Simulation summary

* InScYN3 (space group P3m1), (0001) biaxial strain, ε = -1%: DFT (LDA) volume 12.2 Å³/atom
* CdNaCsO2 (space group C2/m): DFT-HSE06 theoretical smallest direct gap 2.690 eV
* Cu4ScY (space group C2/m): DFT-HSE06 lowest optical phonon at the zone centre (negative if imaginary) 87.71 cm⁻¹
* Zr3WC4 (space group Amm2): DFT-PBEsol bulk modulus 180 GPa
* AlCuNiZr (space group F-43m): MACE-MPA-0 (machine-learned potential) longitudinal speed of sound in a polycrystal 5.574 km/s, transverse speed of sound in a polycrystal 2.712 km/s, elastic Debye temperature 369.7 K
* A15 Cr3Ge: DFT-r2SCAN energy of formation 0.08 eV/atom
* CaCdTe2 (space group P4/mmm): DFT (LDA) energy of formation -0.96 eV/atom
* GaBPSb (space group I2_12_12_1): DFT (LDA) (remark: without LO-TO splitting) top optical phonon 637 cm-1